Computed values

DFT-HSE06 run on SnGaCuS4 (I-4) finished: theoretical energy band gap = 1.8 eV
DFT-r2SCAN run on In2Ni3Sb (P-3m1) finished: energy above the convex hull of competing phases = 58 meV/atom